First-principles data

Crystal; Symmetry; System; Functional; Calculated band-gap energy [eV]; experimental value
tetragonal Cu₂GaInSe₄; No. 82; uniaxial [110] strain of +1%; r²SCAN; 0.29; -
Ga7As2Sb5; R3m; on the lattice of In7As2Sb5; HSE; 0.00; -
Ag2P; Fm-3m; -; HSE; 0.00; -
2H-S₂Sn; -; pressure: 1.5 GPa; rMS-RPBEl; 1.56; S2Sn (P-3m1): band gap = 2.2 eV (n-type)